DFT results

At the r²SCAN level, CrPd12Al3 (P4/mmm) shows a distance between the nearest palladium and aluminum atoms of 2.71 Å, a distance between nearest palladium atoms of 2.72 Å and a distance between the nearest chromium and palladium atoms of 2.75 Å.

At the r²SCAN level, Na2MgPdH6 (P4/mmm) shows a ρλ product along the least favorable axis of 670 ×10⁻¹⁶ Ω m².

At the r²SCAN level, Cr2BeB2 (P4/mbm) shows a main component Vzz of the EFG tensor at Cr of -1.88 ×10²¹ V/m², a chromium electric field gradient (EFG) asymmetry parameter of 0.69, a size of the Cr NMR quadrupolar coupling CQ of 6.81 MHz, a highest NQR transition frequency for Cr of 3.66 MHz, a main component Vzz of the EFG tensor at Be of -0.09 ×10²¹ V/m² and a beryllium electric field gradient (EFG) asymmetry parameter of 0.00.

According to r²SCAN, CaYPd4Ga2 (P-6m2) has a hyperbolic spectral bandwidth Δ(ħω) of 0.00 eV and a mean ε2 over 800–2500 nm (interband only, no Drude term) of 28.

According to r2SCAN+rVV10 shifted to the HSE06 gap, LiAlPo2 (I-42d) has a calculated onset–gap separation (E_onset − E_gap) of 0.18 eV, a direct-transition absorption onset at α = 10 × 10⁴ cm⁻¹ of 2.89 eV, a linear absorption coefficient (direct transitions, 589 nm) of 0.51 per μm and an ideal solar cell efficiency for a 0.5 μm thick absorber with direct absorption only of 17.9 %.

According to r²SCAN, La3Au4Si4 (Immm) has an average Bader volume per La atom of 21.2 Å3, an average Bader volume per Au atom of 23.1 Å3 and an average Bader volume per Si atom of 19.4 Å3.

According to r2SCAN+rVV10, PaOBr (R-3m) has a n(Br 4p) per atom summed over filled states of 5.2 and a VBM-referenced center of mass of the occupied Br 4p partial DOS of -4.82 eV.

According to r2SCAN + SOC, Ge2SiF8 (C2/m) has a spin-splitting energy ΔE (VB) of 0.00 meV, a linear-in-k valence-band spin-splitting parameter of 0.00 eV Å, a conduction-electron spin splitting of 0.00 meV and a spin-splitting parameter α of the conduction band of 0.00 eV Å.

At the r²SCAN level, Pd3Bi2Sb2 (C2/m) shows a g(EF) of 0.43 per eV per atom.

At the r2SCAN+rVV10 level, K2NaScAs2 (Ibam) shows an average electron effective mass of 1.60 m0.

According to r²SCAN, Rb5InPb8 (R-3m) has a Pugh's ratio B/G of 2.09, a vl of 1.93 km/s, a transverse sound velocity of 1.04 km/s, a mean sound velocity vm of 1.16 km/s, a θD of 101 K and a minimum lattice contribution to the thermal conductivity of 0.19 W m-1 K-1.

According to HSE, RbCrSbCl6 (C2) has a maximum absolute local magnetic moment on Cr (atomic-sphere integration) of 3.45 Bohr magnetons.

At the r2SCAN+U level, MgHgNiF6 (P-31c) shows a distance between the nearest magnesium and fluorine atoms of 1.98 Å, a distance between the nearest nickel and fluorine atoms of 2.00 Å and a distance between the nearest mercury and fluorine atoms of 2.32 Å.

According to HSE, Zn2FeV3O8 (R-3m) has a calculated smallest direct gap of 2.34 eV.

At the r2SCAN+U level, Li3Cr3GeO8 (R-3m) shows an average electron effective mass of 2.90 m0.

According to r2SCAN+rVV10 shifted to the HSE06 gap, AsS (C2/m) has a calculated onset–gap separation (E_onset − E_gap) of 0.79 eV, a direct-transition absorption onset at α = 10 × 10⁴ cm⁻¹ of 2.72 eV, a linear absorption coefficient (direct transitions, 589 nm) of 2.7 per μm and an ideal solar cell efficiency for a 0.5 μm thick absorber with direct absorption only of 17.1 %.